Computed values

Within r²SCAN, La2B8O15 (P2/c) (at 600 K) is found to have a lattice thermal conductivity within one 100 nm grain (a) of 3.3 W/(m K), a lattice thermal conductivity within one 100 nm grain (b) of 3.8 W/(m K) and a lattice thermal conductivity within one 100 nm grain (c) of 3.9 W/(m K).
Ag2P2O7 (C2/c) (temperature: 600 K) was studied in r²SCAN, where its lattice thermal conductivity (a) equals 1.7 W/(m K), its lattice thermal conductivity (b) equals 1.1 W/(m K) and its lattice thermal conductivity (c) equals 1.4 W/(m K).
1T-VS2 was studied in r2SCAN+rVV10, where its volume equals 17.6 Å³ per atom.
Na5Pr4Si4O16F (I-4) was studied in r²SCAN, where its refractive indices for light polarised (across c) equals 1.732 and its refractive indices for light polarised (along c) equals 1.742.